crystal, space group, system, theory, remark, result
amorphous indium zinc oxide (2:1 In:Zn) with one O replaced by Cl, -, "mean over sites, Fermi level at the conduction band minimum, against ½Cl2 and ½O2", HSE06 (relaxed in HSE06), "a learned potential made the glass; not checked against measurements; the sites that gave a value needn't be typical; some sites trap no further electrons; some of its traps are shallow in r2SCAN, and may ionise in a larger cell", ΔEf (charge -1) 2.98 eV
the gas-phase dissociative electron attachment e⁻ + MoCl5(NHtBu) → MoCl5 + NHtBu⁻, -, -, r2SCAN-D4//ωB97X-D3(BJ), not checked against measurements; the neutral has a lower form, thermochemical threshold Eth(0 K) 0.86 eV
"InP:C (F-43m, N_C = 7.3×10²⁰ cm⁻³, 3.7% of P sites)", -, "periodic array of neutral dopants, at the undoped r2SCAN+rVV10 lattice", r2SCAN, the same calculation in HSE06 missed its lab check, "relative spin-orbit correction to the hole conductivity mass (host bands held rigid, equal hole density) 7 %"
monoclinic ZrO2, P21/c, "Zn on Zr's site, charge -2, no free-carrier scattering, 1e20 defects/cm³, averaged over directions", HSE06 (partly with r2SCAN force constants) + T-matrix and Boltzmann transport, the same calculation in r2SCAN missed its lab check on dopants that give free carriers; the host's anharmonic force constants fit less well than usual, lattice thermal conductivity at 300 K with defect scattering from the mass difference only 11.0 W/m-K
NiSi2, -, "(331) surface plane, fluorite structure, unreconstructed, terrace ending in a whole Si-Ni-Si layer, vicinal to (111), lowest-energy edge termination in PBEsol at midway chemical potentials, whose least coordinated atom is Ni with 6 neighbours, stoichiometric", RPBE on rescaled PBEsol geometries, not checked against measurements, E_surf 0.99 J/m2
the first intermediate in the aqueous cleavage of the Si-O bond of Si(OSiH3)2F-OSiH3 (a cluster model of SiO2) by water (helped by F⁻), -, "3 further explicit waters, etchant at 1 mol/L, associative path; at this point: adduct", ωB97M-V/SMD//B3LYP-D4, -, WBI(Si–O_leaving) 0.70; IAO net charge q(Si) of the central atom 1.90 e; IAO partial charge of the leaving oxygen atom -1.02 e
"SiMe3Cl adsorbed on Si0.5Ge0.5(100)-(2×1), with one H on each dimer atom", -, "coverage 0.82 per nm², intact", HSE06-D3//r2SCAN+rVV10, not checked against measurements; one random arrangement of the alloy, "electronic adsorption energy ΔE_ads, exothermic negative -0.45 eV"
"Sn-substituted Pca2₁ ZrO2, 18.8% of cation sites", -, "stress-free, one quasi-random Zr26Sn6O64 cell", r2SCAN+rVV10, not checked against measurements, lattice constant a 5.304 Å; cell length b 5.045 Å; cell length c 5.091 Å
"bare Ge(100), with buckled dimers (p(2×2))", -, "adsorbed product of the step HfCl4 → HfCl3* + Cl*, coverage 0.78 per nm²", r2SCAN on r2SCAN+rVV10 geometries, the product may have lower forms, vacuum-level shift upon adsorption (vs. the adsorbate-free surface) 0.34 eV
4H-SiC, P6_3mc, "Hf(C) center, on the 2b site with 4 Si neighbours at a mean 1.88 Å", r2SCAN with HSE06 band edges, -, zero-phonon line for hole capture in charge state +1 2.00 eV; Franck–Condon shift for hole capture at charge +1 0.29 eV; average phonon energy ⟨ħω⟩ for hole trapping at a defect of charge +1 81 meV; lower bound to the Huang-Rhys S factor for hole capture at a centre in charge state +1 3.7; classical hole capture barrier (q = +1) 2.46 eV; photoluminescence linewidth at 300 K for recombination of a valence-band hole with the defect in charge state +1 0.38 eV
Pd2Al3, P-3m1, 0.2 at.% excess Pd, RPBE + transition-state theory with r2SCAN vibrations, the same calculation in r2SCAN missed its lab check on diffusion in compounds; a lower path may exist, activation energy for net-transport (non-tracer) diffusion of Pd along the c axis at 300 °C 3.52 eV; log10 of the mass-transport (non-tracer) diffusion coefficient of Pd along the c axis in cm²/s at 100 °C -44.3; log10 of the mass-transport (non-tracer) diffusion coefficient of Pd along the c axis in cm²/s at 300 °C -27.8; log10 of the mass-transport (non-tracer) diffusion coefficient of Pd along the c axis in cm²/s at 400 °C -23.2
Co(0001) surface alloy with 25 at.% Ag in the outermost layer, -, -, r2SCAN+rVV10, the added element's arrangement is assumed, E_vac − EF 4.97 eV